Computed values

Calculations on PtSc in Pnma with DFT-r2SCAN yield a plasma frequency of 3.71 eV, a rms Fermi velocity of 4.24 ×10⁵ m/s, a resistivity times mean free path of 16.1 ×10⁻¹⁶ Ω m², a lowest plasma frequency of 2.96 eV, a highest plasma frequency of 4.15 eV and a resistivity times mean free path along best axis of 12.8 ×10⁻¹⁶ Ω m². With DFT-r2SCAN, we obtain for GaIn2Rh2 in P4/mbm a states at the Fermi level per eV per atom of its element (Rh 4d) of 0.72, a states at the Fermi level per eV per atom of its element (In 5s) of 0.046, a states at the Fermi level per eV per atom of its element (In 5p) of 0.31, a states at the Fermi level per eV per atom of its element (Ga 4s) of 0.048 and a states at the Fermi level per eV per atom of its element (Ga 4p) of 0.21.